Computed values

- delta-TiN, Mo_Ti: DFT-PBEsol (remark: not checked against measurements) isotropic principal value of the elastic dipole (positive if it expands the crystal) 1.9 eV
- diamond cubic Si (Fd-3m), interstitial Na, in its lowest form at each charge: DFT-HSE06 isotropic principal value of the elastic dipole (positive if it expands the crystal) (charge +1, Fermi level at the valence band top) 8.9 eV
- B2 RuAl (Pm-3m), Si on Ru's site: DFT-PBEsol (remark: not checked against measurements) isotropic principal value of the elastic dipole (positive if it expands the crystal) 1.9 eV
- rock-salt TaC (Fm-3m), vacancy of C: DFT-r2SCAN (remark: not checked against measurements) isotropic principal value of the elastic dipole (positive if it expands the crystal) -3.3 eV
- B2 NiAl (Pm-3m), Ir on Al's site: DFT-PBEsol (remark: not checked against measurements) isotropic principal value of the elastic dipole (positive if it expands the crystal) 1.8 eV
- diamond-cubic Ge, Mnᵢ, ground-state configuration along the migration path: DFT-r2SCAN (remark: this method missed its lab check) isotropic principal value of the elastic dipole (positive if it expands the crystal) (charge +2, Fermi level at the valence band top) 7.3 eV
- α-Ta, vanadium on a lattice site: RPBE (remark: the same calculation in PBEsol missed its lab check) isotropic principal value of the elastic dipole (positive if it expands the crystal) -5.0 eV
- face-centered cubic Al, Re_Al: DFT-r2SCAN (remark: the same calculation in PBEsol missed its lab check) isotropic principal value of the elastic dipole (positive if it expands the crystal) -3.7 eV
- 3C-GaP, Cl_P, ground-state structure at each charge state q: DFT-r2SCAN (remark: not checked against measurements) isotropic principal value of the elastic dipole (positive if it expands the crystal) (charge +2, Fermi level at the valence band top) 7.1 eV
- Rh (Fm-3m), Al on Rh's site: DFT-r2SCAN (remark: the same calculation in PBEsol missed its lab check) isotropic principal value of the elastic dipole (positive if it expands the crystal) -0.3 eV
- diamond (C), Alᵢ, ground-state configuration along the migration path: DFT-PBEsol (remark: the same calculation in r2SCAN missed its lab check) isotropic principal value of the elastic dipole (positive if it expands the crystal) (charge +3, Fermi level at the valence band top) 40.9 eV
- zinc-blende Si₀.₅Ge₀.₅ (F-43m, cubic), Se_Si, ordered alloy, lowest-energy configuration for each charge state: DFT-r2SCAN (remark: not checked against measurements) isotropic principal value of the elastic dipole (positive if it expands the crystal) (charge 0) 5.0 eV
- NiSi₂ (Fm-3m, cubic), Ni_Si: RPBE (remark: not checked against measurements) isotropic principal value of the elastic dipole (positive if it expands the crystal) -6.1 eV
- Ag (Fm-3m), Al on Ag's site: DFT-PBEsol (remark: this method missed its lab check) isotropic principal value of the elastic dipole (positive if it expands the crystal) -1.0 eV
- zinc-blende ZnS (F-43m), P on S's site, in its lowest form at each charge: DFT-r2SCAN (remark: not checked against measurements) isotropic principal value of the elastic dipole (positive if it expands the crystal) (charge -1, Fermi level at the valence band top) 0.8 eV
- beta-SiC, O_C, ground-state structure at each charge state q: DD-r²SCAN (remark: not checked against measurements) isotropic principal value of the elastic dipole (positive if it expands the crystal) (charge +1, Fermi level at the valence band top) -1.6 eV
- Pt (Fm-3m), Ir on Pt's site: RPBE (remark: the same calculation in PBEsol missed its lab check) isotropic principal value of the elastic dipole (positive if it expands the crystal) -1.9 eV
- fluorite CaF₂, Liᵢ, ground-state configuration along the migration path: DFT-PBEsol (remark: not checked against measurements) isotropic principal value of the elastic dipole (positive if it expands the crystal) (charge +1, Fermi level at the valence band top) 2.4 eV
- cubic BN, vanadium-on-B substitution, ground-state structure at each charge state q: DFT-r2SCAN (remark: not checked against measurements) isotropic principal value of the elastic dipole (positive if it expands the crystal) (charge 0) 26.9 eV
- MgO (Fm-3m, cubic), Hg_Mg, ground-state structure at each charge state q: DFT-HSE06 (remark: not checked against measurements) isotropic principal value of the elastic dipole (positive if it expands the crystal) (charge 0) 12.6 eV
- body-centered cubic Mo, Ti_Mo: DFT-r2SCAN (remark: the same calculation in PBEsol missed its lab check) isotropic principal value of the elastic dipole (positive if it expands the crystal) -0.4 eV
- fcc Ir (Fm-3m), Zn on Ir's site: DFT-PBEsol (remark: this method missed its lab check) isotropic principal value of the elastic dipole (positive if it expands the crystal) -1.4 eV
- fcc Au, Bᵢ, ground-state configuration along the migration path: RPBE (remark: the same calculation in PBEsol missed its lab check) isotropic principal value of the elastic dipole (positive if it expands the crystal) 8.3 eV
- zinc-blende InP, Na_In, ground-state structure at each charge state q: DD-r²SCAN isotropic principal value of the elastic dipole (positive if it expands the crystal) (charge -2, Fermi level at the valence band top) 3.1 eV